Calculations on AlMnZnS4 (No. 74) with DFT (r2SCAN) yield a states at the Fermi level per eV per atom of its element (Zn 3d) of 0.009, a states at the Fermi level per eV per atom of its element (Mn 3d) of 0.51, a states at the Fermi level per eV per atom of its element (Al 3p) of 0.010 and a states at the Fermi level per eV per atom of its element (S 3p) of 0.25.
Calculations on La6Ag3N (P21/c) with DFT (r2SCAN) yield a states at the Fermi level per eV per atom of its element (La 5d) of 1.07, a states at the Fermi level per eV per atom of its element (La 4f) of 0.093, a states at the Fermi level per eV per atom of its element (Ag 4d) of 0.051 and a states at the Fermi level per eV per atom of its element (N 2p) of 0.076.